Task: estimate the r²SCAN result for CeHfO6Sr2 (P2_1/c).
Answer: ΔHf -3.52 eV/atom

Q: What does r²SCAN give for AuCa2Cu9 (Pmm2)?
A: The ΔHf is -0.17 eV/atom.

Task: estimate the r²SCAN result for H24Ni7Sr8 (P-3m1).
Answer: ΔHf -0.46 eV/atom

Q: What does r²SCAN give for Ca2Al3Zr14N19 (P3m1)?
A: The ΔHf is -1.83 eV/atom.

Q: What does r²SCAN+D4 give for BrF2Sb (Pca2_1)?
A: The ΔHf is -1.86 eV/atom.

Task: estimate the r²SCAN result for Sr3TiV2O9 (P-3m1).
Answer: ΔHf -3.18 eV/atom

Task: estimate the r²SCAN result for Sc5Sb4Se (I4/m).
Answer: ΔHf -1.26 eV/atom

Q: What does r²SCAN give for CuAu3Ga3AlTe8 (P-4)?
A: The ΔHf is -0.30 eV/atom.

Task: estimate the r²SCAN result for Zn(OH)2·H2O (P31c).
Answer: ΔHf -1.15 eV/atom

Task: estimate the r²SCAN+rVV10 result for C4Na (R-3m).
Answer: ΔHf 0.04 eV/atom

Q: What does HSE06 give for Ag3NSeO3 (R3c)?
A: The ΔHf is -0.03 eV/atom.

Q: What does r²SCAN+U give for Mn2Nd2O7 (Cmc2_1)?
A: The ΔHf is -2.76 eV/atom.

Q: What does rev-vdW-DF2 give for B2F4 (P21/c)?
A: The ΔHf is -2.42 eV/atom.

Task: estimate the r²SCAN+U result for Bi8Cr3Fe5O24 (P1).
Answer: ΔHf -1.64 eV/atom

Task: estimate the PBEsol result for MgTi2WN4 (P63/mmc).
Answer: ΔHf -1.25 eV/atom

Q: What does r²SCAN give for Hg3LaP3 (P6_3/mmc)?
A: The ΔHf is -0.41 eV/atom.